Calculated properties

Within TASK, Cd₂HgZnSe₄ (space group Amm2, No. 38) is found to have an electron effective mass m* of 0.11 m₀.
Mo₃WN₈ (space group P-6m2, No. 187) was studied in DFT (PBEsol), where its atomic volume equals 9.3 Å³ per atom.
TaCuAl (space group P-62m, No. 189) was studied in DFT (PBEsol), where its bulk modulus B equals 173 GPa.
Within DFT (r2SCAN), YLuNb₂O₈ (space group C2, No. 5) is found to have a calculated VBM–CBM gap of 4.11 eV.